DFT results

Crystal & Symmetry & Functional & Remark & Mixing energy relative to Mg3AlGaO6 and Mg3AlScO6 in the R3m structure [meV per atom] \\
\hline
Mg6Al2ScGaO12 & Pm & RPBE & doubtful: it includes the strain energy of another functional's geometry & -1.136 \\